Calculated properties

wurtzite AlN, H(i)-Zr(Al) associate, charge +1, spin 1/2, about Cs symmetry, nucleus: Al with 4 N at 1.88 to 1.90 Å, 3.63 Å from the atom with the most spin by HSE06 hybrid DFT (remark: this charge is never the stable one; the sign means little, as η is near 1) → aluminum-27 nuclear quadrupole coupling eQV_zz/h -1.69 MHz, EFG asymmetry parameter η 0.99